{"compound": "FeNb2S6", "system": "P substituting for S (site 1 of 3) in a sheet, 1 in 18", "method": "vdW-DF-C09", "remark": "doubtful: the cell's symmetry or starting geometry may have kept it from a lower structure", "work function φ [eV]": 5.82}